| formula | case | theory | remark | O IAO charge (ground state) [e] |
|---|---|---|---|---|
| SiO2-on-silicon system with (110) substrate orientation | O atom (bonded to 2 Si at 1.59 to 1.72 Å with an angle of 130°; 2.3 Å from the defect's centre; 1.2 Å into the amorphous SiO2 from the interface) at interstitial H (charge -1; 0.1 Å into the Si from the interface) in a stack | HSE06 hybrid DFT | one small model of the interface | -0.95 |
| HfO2/SiO2/Si(110) | O atom (bonded to 1 Si at 1.63 Å and 2 Hf at 2.20 to 2.26 Å; 2.9 Å from the defect's centre; 0.4 Å into the amorphous SiO2 from the SiO2/HfO2 interface nearest the channel's lower face) at interstitial O (charge -2; 0.8 Å into the amorphous HfO2 from the SiO2/HfO2 interface nearest the channel's lower face) in a stack | HSE06 hybrid DFT | one small model of the interface; includes a wider rearrangement of the stack | -0.89 |